DFT results

| formula | symmetry | system | method | remark | calculated bandgap narrowing [eV] | ΔE_v relative to the perfect crystal [eV] | conduction band offset relative to the perfect crystal (positive upward) [eV] |
|---|---|---|---|---|---|---|---|
| AsIn | #216 | three-layer twin on (111), both boundaries taken together, periodic images 53 Å apart | HSE06 on r2SCAN geometries | not checked against measurements; the cell has little or no gap; a shift away from the gap comes only from the repetition | -0.012 | -0.001 | 0.011 |
| BeO | #186 | intrinsic I_2 fault on the (0001) plane, ε_⊥ = −3% (tension positive), energies as enthalpies at the resulting constant normal stress, period 51 Å | TASK on r2SCAN geometries | not checked against measurements | 0.350 | 0.050 | -0.301 |
| CSi | #186 | (0001) 1SSF(3,1), 4H crystal, layers counted towards the silicon face in Zhdanov notation, 3% elongation along the plane normal, stress kept at that value and its work included in the energy, fault repeat distance 52 Å | HSE06 on r2SCAN geometries | not checked against measurements; a shift away from the gap comes only from the repetition | 0.127 | -0.003 | -0.130 |
| GaSb | #216 | CTB on (111), rotation twin, 3% tensile strain normal to the plane, including the work done against that constant stress, repeat distance 36 Å | HSE06 on r2SCAN geometries | not checked against measurements; a shift away from the gap comes only from the repetition | 0.001 | 0.009 | 0.008 |